We ran DFT (PBEsol) on orthorhombic Rh3Pd3Zn3In2Ga (No. 35) and found that its K_0 is 173 GPa.